monoclinic zirconium dioxide, neutral oxygen vacancy (V$_{\mathrm{O}}$) (on the site with bonds of Zr 2.15, Zr 2.17, Zr 2.26, Zr 2.27 Å), charge state 0; r2SCAN meta-GGA (remark: this method missed its lab check); E$_{f}$ (μ = 1/2 E(O$_{2}$), free molecule): 6.48 eV
(011) Y$_{4}$Pd$_{3}$Si surface in Pmm2, outermost layer Y, subsurface Pd and Si; r2SCAN meta-GGA; workfunction: 3.30 eV
anosovite-type tantalum(V) nitride, native tantalum interstitial (Ta$_{\mathrm{i}}$); r²SCAN with HSE06 band edges (remark: further charges may be stable); zero-phonon line for hole capture in charge state +4: 1.56 eV; Franck–Condon shift for hole capture at charge +4: 0.37 eV; vertical emission energy for radiative hole capture by the +4 state: 1.19 eV; spectral width of the emission at T = 300 K (h⁺ capture, initial q = +4): 0.40 eV
monoclinic Ba$_{2}$BiSbO$_{6}$, silicon-on-antimony substitution (Si$_{\mathrm{Sb}}$); HSE06 hybrid DFT; transition level (+/−) above E$_{v}$: 0.65 eV; transition level (+/−) below E$_{c}$: 2.16 eV